{"compound": "β-silicon nitride", "system": "V_N–Hf_Si center, charge q = +1, host site N (CN 3, d(N–Si) = 1.73 Å)", "method": "r2SCAN meta-GGA", "remark": "the vacancy's electrons may be shared out unevenly", "N Bader charge (mean of 2 atoms, 3.1 Å from defect centre) [e]": -2.29, "Bader effective charge of an individual Si atom at a distance of 3.1 Å from the defect center [e]": 3.09, "Bader effective charge of an individual Si atom at a distance of 3.2 Å from the defect center [e]": 3.09, "N Bader charge (mean of 2 atoms, 3.4 Å from defect centre) [e]": -2.30, "Bader effective charge of an individual N atom at a distance of 3.5 Å from the defect center [e]": -2.31}